Simulation summary

formula	symmetry	system	theory	remark	result
gas-phase dissociative electron attachment e⁻ + SnMe3(GeH3) → SnMe2(GeH3)⁻ + CH3	-	-	CCSD(T)//ωB97X-D3(BJ)	not checked against measurements	thermochemical threshold energy at 0 K 0.87 eV
Si$_2$H$_6$* on Si-terminated Mo$_3$Si(110) precovered by PF$_3$* at 3.7 nm⁻²	-	1.35 nm² cell	rev-vdW-DF2	the layer rearranges into a higher form than its reference, and a lower one may exist	net Bader charge on the adsorbate -0.22 e; work function change on adsorption -0.22 eV; highest harmonic wavenumber of the adsorbate 2176 cm-1
MoO$_2$Cl$_2$* → MoOCl$_2$* + O* on Mo(110) already carrying 14.3 × 10¹⁴ Al adatoms/cm²	-	1.12 nm² cell	harmonic transition-state theory on rev-vdW-DF2	this method missed its lab check on clean surfaces' barriers; it may split as it lands; may be too fast, as any rise to the separated fragments isn't counted	log10 of the forward rate constant in s⁻¹ (200 °C) 7.9; log10 of the forward rate constant in s⁻¹ (300 °C) 8.9; log10 of the forward rate constant in s⁻¹ (400 °C) 9.6
the reaction SiN(C(CH3)(NCH(CH3)2))(CH(CH3)2)* → iPr-amd* + Si* on Co/Si-terminated CoSi2(110)	-	iPr-amd: N,N'-diisopropylacetamidinate	harmonic transition-state theory on rev-vdW-DF2	this method missed its lab check on barriers	log10 of the forward rate constant in s⁻¹ (200 °C) 3.3; log10 of the forward rate constant in s⁻¹ (300 °C) 5.0; log10 of the forward rate constant in s⁻¹ (400 °C) 6.2; log10 of the backward rate constant in s⁻¹ (300 °C, per site at unit coverages) 7.8
rutile (TiO$_2$)	-	Ca dopant on a Ti site	DD-RSH-CAM	-	transition level above valence band (0/-2) 1.07 eV; transition level below conduction band (0/-2) 3.05 eV
a free-standing (100) film of 7 cation layers cut from tetragonal (P42/nmc) Hf0.5Zr0.5O2	-	indexed on a 3.6 × 3.6 × 5.2 Å cell, Hf and Zr in alternate planes, bare	one-shot HSE06 on r2SCAN+rVV10 orbitals and geometries	this method missed its lab check; it may have no barrier to the lower form; only metastable; the k-mesh can miss a band edge	ionisation energy (from the bulk band edge, mean of both faces) 7.83 eV
GaN (0001) face bearing NH$_3$ on one in four first-layer Ga atoms and NH$_2$ on all the others, once Cl has displaced 2.9 NH$_2$/nm²	-	1.05 nm² cell	r2SCAN+rVV10	the polar slab has an unscreened field	highest occupied level of the slab's upper half (relative to vacuum) -5.93 eV; lowest unoccupied level of the slab's upper half (relative to vacuum) -2.46 eV
monoclinic HfO$_2$	-	W–Sc defect pair (W$_{\mathrm{Hf}}$–Sc$_{\mathrm{Hf}}$), charge -1, spin 1, about C1 symmetry, nucleus: O with 1 W at 1.99 Å, 1 Hf at 2.03 Å and 1 Sc at 2.17 Å, 1.99 Å from the atom with the most spin	DD-PBE0 on HSE06 geometries	-	isotropic ¹⁷O hyperfine coupling a -0.02 MHz; axial ¹⁷O hyperfine coupling b (A∥ = a + 2b) -2.69 MHz; quadrupole coupling eQVzz/h of ¹⁷O -2.44 MHz; net spin on the atom (in its Voronoi cell) 0.063 electrons
the gas-phase oxidative addition Ni(CO)3 + PH3 → NiH(PH2)(CO)3	-	-	ωB97X-D3(BJ)	-	Hirshfeld charge on the Ni in the first reactant -0.04 e; P-H distance (reacting bond in the second reactant) 1.42 Å; P-H Mayer bond order (reacting bond in the second reactant) 0.98; Hirshfeld charge on the P in the second reactant 0.02 e
gaseous LaH(OiPr)2	-	name: hydridodiisopropoxolanthanum	binary-encounter-Bethe (BEB) theory on Hartree-Fock orbitals with an ωB97M-V threshold	not checked against measurements	total electron-impact ionization cross section at 70 eV 24.7 Å²; total electron-impact ionization cross section at 100 eV 24.2 Å²; total electron-impact ionization cross section at 200 eV 19.4 Å²; total electron-impact ionization cross section at 500 eV 11.5 Å²; total electron-impact ionization cross section at 1000 eV 6.96 Å²
Al7BN8	Cm	Pt on Al's site, an ordered alloy, on the 4b site with 4 N neighbours at a mean 1.90 Å	r²SCAN	-	distance from the Pt atom to its nearest neighbour, N (charge -1) 2.08 Å; displacement of the Pt atom from the lattice site (charge -1) 0.68 Å; distance from the Pt atom to its nearest neighbour, N (charge -2) 2.09 Å; displacement of the Pt atom from the lattice site (charge -2) 0.59 Å; distance from the Pt atom to its nearest neighbour, N (charge -3) 2.09 Å; displacement of the Pt atom from the lattice site (charge -3) 0.67 Å
post-reactive complex in the gas-phase abstraction reaction of WOF$_4$ with SiH$_3$ to give WOF$_3$ and SiH$_3$F	-	doublet	r2SCAN-D4//ωB97X-D3(BJ)	not checked against measurements; strong spin-orbit coupling is left out	enthalpy at 298 K relative to the separated reactants -99.2 kJ/mol
Si(001)-(2×1) slab with the remaining surface sites passivated by hydrogen	-	band of the symmetric Ge-H stretch of GeH3 bonded to Ge (one mode per cell) at the reacting site after the step Ge2H6(g) → GeH3* + GeH3* (at the two atoms of one dimer (bare Si and bare Ge)), 2.4 nm² cell	rev-vdW-DF2	not checked against measurements; the product may have lower forms	infrared intensity (per cell, field normal to the surface) 52 km/mol
CuCl$_2$ (001) surface	-	ligand transfer Cl* + Sn(acac)2 → acac* + SnCl(acac), which hands acac to a top Cu atom (originally bonded to 4 Cl), 1.67 nm² cell	RPBE//r2SCAN+rVV10	not checked against measurements; a lower magnetic state may exist; its electronic state is in doubt; the product has a lower form	reaction energy (from the separated reactants to the separated products) 1.34 eV
amorphous In-Ga-Zn oxide (In:Ga:Zn = 1:4:1)	-	O atom (bonded to 2 Ga and 1 Zn; 2.88 Å from the defect) at interstitial H (charge -1; as H on metal; nearest metals Ga at 1.6 Å, Zn at 2.4 Å, Ga at 2.8 Å, Zn at 2.9 Å and Ga at 3.0 Å)	r²SCAN	not checked against measurements; a learned potential made the glass; usually not the lowest form at this charge; without the cell's charged background, about 0.2 eV higher per unit of positive charge; with the core hole its sign may differ	initial-state O 1s binding-energy shift (relative to its element's mean in the defect-free film) -0.21 eV; initial-state O 1s binding-energy shift (relative to the same atom without the defect) 0.11 eV
reaction Cu(hfac)(cod)* → Cu(hfac)* + cod* on Al-terminated θ-CuAl2(001) precovered with 21.9 Cu per nm²	-	1.83 nm² cell, cod: 1,5-cyclooctadiene, hfac: hexafluoroacetylacetonate	optB88-vdW//rev-vdW-DF2	the same calculation in rev-vdW-DF2 missed its lab check on clean surfaces' barriers; the barrier may be far too high, as the path may not begin at the reactant's lowest pose; counts from the reactant's rearranged layer; the top may be too high, as its layer is in a higher form than the reactant's; the layer is metastable; only an estimate, as no saddle converged; it binds differently on the clean surface	energy of the transition state less that on the clean surface, both relative to the gas 0.81 eV
reactant complex of the gas-phase abstraction Cu(acac)2 + H → Cu(CH3C(O)CHC(CH2)O)(acac) + H2	-	triplet; acac: acetylacetonate	ωB97X-D3(BJ)	-	entropy at 298 K and 1 bar relative to the separated reactants -53.9 J/(mol K)
V_O + N near the interface of a-HfO$_2$ on a-SiO$_2$	-	0.8 Å into the amorphous SiO2 from interface 1	HSE06	one site in one model; this method missed its lab check	isotropic N-14 hyperfine coupling of the atom with the most spin (charge state 0) 26.0 MHz
epi-Si$_{0.5}$Ge$_{0.5}$ on (001) Si with no strain relaxation	-	Ge atom (bonded to 3 Si at 2.41 to 2.56 Å; 2.1 Å from the defect's centre; 0.7 Å into the Si0.5Ge0.5 from the interface) at a Si vacancy (charge 0; 2.1 Å into the Si0.5Ge0.5 from the interface) in a stack	HSE06	one small model of the interface	intrinsic-atomic-orbital (IAO) charge of Ge (ground state) -0.09 e
CuCl (bulk)	F-43m	etch reaction CuCl(s) + N2H4(g) → CuCl(N2H4)(g)	ωB97M-V//r2SCAN+rVV10	only r2SCAN+rVV10 has a lab check's verdict	overall reaction energy per atom removed 0.62 eV
reaction HCOOH* → HCO* + OH* on Ru(10$\bar{1}$5) precovered with 1.8 (Cp) per nm²	-	1.69 nm² cell	RPBE//rev-vdW-DF2	not checked against measurements	reaction energy (each species adsorbed separately) -0.49 eV
clean InP(110)	-	reaction Bi (adatom) + P (top layer) → Bi (top layer) + P (adatom) (incorporation of an adatom), 1.47 nm² cell	r2SCAN+rVV10	-	Bader charge of the Bi atom (as an adatom) 0.11 e; Bader charge of the Bi atom (in the top layer) -0.18 e
Ca-doped rocksalt Zn$_{0.67}$Mg$_{0.33}$O with 16.7% of the cation sites substituted	-	stress-free, one quasi-random Zn24Mg16Ca8O48 cell	HSE06 on r2SCAN+rVV10 geometries	this method missed its lab check	theoretical band gap (counting any defect levels) 3.86 eV
Ta on free-standing pristine 1L 1H-MoS$_2$ under +2% biaxial strain (tensile)	-	-	HSE06+rVV10 on r2SCAN+rVV10 geometries	not checked against measurements; a trap on the path costs more to leave; this method shows no barrier at that structure	barrier to pass through the sheet from where it lands -0.13 eV